DFT results

- SiH2Cl2 adsorbed on bare TiC(100), coverage 0.82 per nm², intact: r²SCAN+rVV10 (remark: at best metastable, as a reacted form is lower in r2SCAN+rVV10) shortest bond from adsorbate Cl to surface Ti 2.73 Å, shortest bond from adsorbate H to surface Ti 2.12 Å, shortest bond from adsorbate Si to surface C 1.83 Å, largest change in Si-Cl bond length on adsorption 0.126 Å, largest change in Si-H bond length on adsorption 0.095 Å